First-principles data

Crystal  System  Theory  Remark  Result
HfCp(NH)Cl2 adsorbed on Hf/N-terminated HfN(100)  -  r2SCAN+rVV10//rev-vdW-DF2  the same calculation in rev-vdW-DF2 missed its lab check  formation energy with Hf(s), CH4(g), HCl(g), NH3(g) and H2(g) as reference species -2.25 eV
CH2 adsorbed on Ru(0001) precovered with 2.9 CH2CHCH2 per nm²  1.02 nm² cell  RPBE//rev-vdW-DF2  the same calculation in rev-vdW-DF2 missed its lab check on clean surfaces  energy of formation from CH4(g) and H2(g) 1.23 eV; change in E_ads with respect to the pristine surface (positive = less strongly bound) 0.29 eV
PO adsorbed on the Rh (100) facet  -  rev-vdW-DF2  this method missed its lab check  formation energy w.r.t. H2O(g) + PH3(g) + H2(g) -2.75 eV
OH on Si-terminated Mo3Si(110) with 17.7 preadsorbed Si atoms per nm²  supercell area of 1.35 nm²  RPBE//rev-vdW-DF2  the same calculation in rev-vdW-DF2 missed its lab check on clean surfaces; the search may have missed a lower arrangement of the layer  energy of formation from H2O(g) and H2(g) -0.82 eV; change in E_ads with respect to the pristine surface (positive = less strongly bound) -0.29 eV
NH2NH on N(CH3)2/Mo(110) at a precoverage of 2.7 N(CH3)2/nm²  supercell area of 1.12 nm²  r2SCAN+rVV10//rev-vdW-DF2  the same calculation in rev-vdW-DF2 missed its lab check on clean surfaces  energy of formation from NH3(g) and H2(g) -0.11 eV; change in E_ads with respect to the pristine surface (positive = less strongly bound) 0.24 eV
La replacing Hf near the interface of an amorphous HfO2 layer on amorphous InGaZn4O7  0.8 Å into the amorphous HfO2 from interface 1, at a site bonded to 5 O, Fermi level at the VBM of amorphous InGaZn4O7, against double hcp La and hcp Hf  HSE06  one site in one model; a hybrid's energy for a metal is a doubtful reference; not checked against measurements  formation energy of the +1 charge state 0.84 eV; formation energy of the 0 charge state 3.22 eV; formation energy of the -1 charge state 4.37 eV
oxygen interstitial in low-density a-InGaZnO4 with a density of 5.53 g cm⁻³  site where the defect resides as a peroxide in charge state 0, first O coordinated by In (2.29, 2.29 Å), second O by In (2.12, 2.22, 2.31 Å), Fermi level at the conduction band minimum, relative to ½O2  HISS  a learned potential made the glass; not checked against measurements, and a related check on crystals missed; one site in one model; a lower form exists  energy required to form the defect in charge state -2 -2.12 eV
CHCCHCH2CHC adsorbed on Pt(111)  -  RPBE//rev-vdW-DF2  the same calculation in rev-vdW-DF2 missed its lab check  energy of formation from CH4(g) and H2(g) 8.06 eV
Cl_O defect in amorphous In2O3  former O site (4 × In, originally 2.10, 2.18, 2.21, 2.22 Å), E_F at CB edge, vs. 1/2 Cl2 and 1/2 O2  HISS  a learned potential made the glass; not checked against measurements; one site in one model; includes a lasting rearrangement of the glass  energy required to form the defect in charge state +1 1.17 eV
C on Si's site near the interface of nitrided SiO2 on the polar faces of 4H-SiC  0.9 Å into the amorphous SiO2 from interface 2, the C face, (000-1), of 4H-SiC against nitrided SiO2, at a site bonded to 1 C + 3 O, Fermi level at the VBM of 4H-SiC, against graphite and Si  HSE06  one site in one model; includes a wider rearrangement of the stack; not converged with the cell's size; not checked against measurements  formation energy of the +2 charge state 5.31 eV
interstitial H near SiO2 on polar Al0.25Ga0.75N faces  Al0.25Ga0.75N(000-1) N-face/amorphous SiO2, interface 2, 3.6 Å into the SiO2, bonds to 1 O (q = +1), to 1 Ga (q = -1), E_F at E_V of Al0.25Ga0.75N, chemical potential from H2 molecules  HSE06  one site in one model; not checked against measurements  formation energy of the +1 charge state -3.14 eV
interstitial H near the interface of orthorhombic HfO2(100) on amorphous Al2O3  3.6 Å into the amorphous Al2O3 from interface 1, bonded to 1 O at charge +1, bonded to 2 Al at charge -1, Fermi level at the VBM of orthorhombic HfO2, against H2 molecules  HSE06  one site in one model; not checked against measurements  formation energy of the 0 charge state 2.55 eV; formation energy of the -1 charge state 4.93 eV